Computed values

| Crystal | Space group | Case | Theory | Remark | Result | experiment |
|---|---|---|---|---|---|---|
| ordered Cd0.5Hg0.5S(11-20) surface | No. 160 | 4.1 Å thick film | GGA-PBEsol | - | surface energy 0.27 J/m² | - |
| ordered Sc0.5Ga0.5N | No. 12 | - | GGA-PBE | - | formation energy -0.91 eV per atom | - |
| Cu2InAlO4 | C2/m | (010) surface, 4.6 Å film | WC | - | electron affinity 4.49 eV | - |
| CsSeO4 | No. 141 | - | GGA-PBEsol | - | lattice constant a 5.714 Å; lattice constant c 14.60 Å; density 3.846 g/cm³; mean distance to the nearest neighbour 1.897 Å; shortest distance between two atoms 1.658 Å | - |
| GeSb2Se4 | - | neutral Sb vacancy (site 2 of 2) in a sheet, 28-atom cell, from the pure elements | vdW-DF-C09 | doubtful: it includes the strain energy of another functional's geometry | formation energy 1.63 eV | - |
| vanadium difluoride (VF2) | No. 136 | (001) surface, 6.6 Å thick film | SevenNet-l3i5 (machine-learned potential) | - | surface energy 1.00 J/m² | - |
| ordered Sn0.5Ge0.25Si0.25 | No. 166 | - | PET-OMAD-S (machine-learned potential) | - | formation energy 0.13 eV per atom | - |
| wurtzite aluminium arsenide(11-20) surface | - | 8.0 Å thick film | WC | - | electron affinity 3.80 eV | AlAs (zincblende, F-43m): electron affinity 3.5 eV (298 K) |
| ordered ThAs0.25P0.75 | No. 229 | Si_As, 1 of 4 replaced | r2SCAN meta-GGA | - | density of states within about 0.4 eV of the Fermi level 0.655 states/eV per atom | - |
| In3AlSc2N6(010) surface | No. 12 | 14.3 Å thick film | GGA-PBE | - | electron affinity 3.06 eV | - |
| Al2Th | No. 227 | Zn_Al, 1 of 16 replaced | PET-OMat-S (machine-learned potential) | - | substitution energy 0.15 eV | - |
| C54 titanium disilicide(001) surface | - | 4.3 Å thick film | DFT-LDA | - | density of states within about 0.2 eV of the Fermi level 0.757 states/eV per atom | - |
| InBN2 | No. 115 | - | GGA-PBE | - | volume 10.3 Å³ per atom | - |
| GeSi2N4 | No. 9 | Va_Si⁰ (site 1 of 2), 28-atom supercell, referenced to the pure elements | DFT-LDA | doubtful: it includes the strain energy of another functional's geometry | formation energy 10.66 eV | - |
| CaCN2 | R-3m | - | DFT-LDA | - | computed widest gap near the Fermi level 3.340 eV; computed gap between filled and empty levels 3.340 eV | - |
| SnHfSe4 | No. 164 | Cl_Se (next to 3 Hf), 1 of 16 replaced | r2SCAN+D3(BJ) | doubtful | net spin moment of the cell 0.334 μB; largest spin moment on one atom 0.062 μB | - |
| LaPd2Sb2 | P4/nmm | - | GGA-PBE | - | volume 23.3 Å³ per atom | - |
| AlBi2ScO6 | No. 146 | Va_Bi⁰ (site 2 of 2), calculated in a cell of 30 atoms | GGA-PBEsol | - | mean outward shift of the defect site's first shell of neighbours 0.138 Å; largest shift of a host atom 0.408 Å | - |
| ordered TiSi0.5Ge0.5 | No. 10 | Va_Ge⁰, calculated in a cell of 24 atoms | GGA-PBE | - | mean outward shift of the defect site's first shell of neighbours -0.037 Å; largest shift of a host atom 0.227 Å | - |
| InGa2AlP3Sb | Pm | - | GGA-PBEsol | - | volume 23.4 Å³ per atom | - |
| Pb2CdBr6 | - | sheet | GGA-PBEsol | - | mean in-plane Young's modulus of the sheet 16.93 N/m | - |
| L12 InLa3 | - | Va_In⁰, In-rich case, periodic cell with 32 atoms | PET-MAD-S 1.6 (machine-learned potential) | - | formation energy 2.35 eV | - |
| WOS(100) surface | No. 65 | 6.9 Å thick film | GGA-PBEsol | - | density of states within about 0.2 eV of the Fermi level 0.774 states/eV per atom | - |
| ordered Sn0.5Ge0.5S2 | No. 10 | - | DFT-LDA | - | formation energy -0.47 eV per atom | - |
| alpha-pentatantalum trisilicide | - | - | WC | - | density of states within about 0.4 eV of the Fermi level 0.357 states/eV per atom | - |
| HgSiCSe | R3m | sheet, 1 layer | PBE+D3(BJ) | - | cleavage energy 0.44 J/m² | - |
| Ga2InSbAs2(11-20) surface | No. 156 | 8.6 Å thick film | HSE06 hybrid DFT | - | ionization potential 5.24 eV | - |
| SnZrS2Se2 | No. 6 | Li_i⁰, 24-atom supercell, referenced to the pure elements | SevenNet-l3i5 (machine-learned potential) | doubtful: it includes the strain energy of another functional's geometry | formation energy -2.09 eV | - |
| inverse Heusler RuMn2Si | - | - | GGA-PBE | doubtful | density of states within about 0.2 eV of the Fermi level 0.341 states/eV per atom; mean Fermi velocity 2.318 10⁵ m/s; spin polarisation near the Fermi level 91.20 %; largest spin moment on one atom 2.659 μB | - |
| ordered In0.5Ga0.5S0.5Te0.5 | - | sheet | GGA-PBE | doubtful | electron affinity 4.46 eV | - |
| HfTi3Si3Ge | Pm | - | PET-OMAD-S (machine-learned potential) | - | volume 15.4 Å³ per atom | - |
| TaTiSi2(11-20) surface | No. 187 | 4.4 Å thick film | GGA-PBEsol | - | density of states within about 0.2 eV of the Fermi level 0.906 states/eV per atom | - |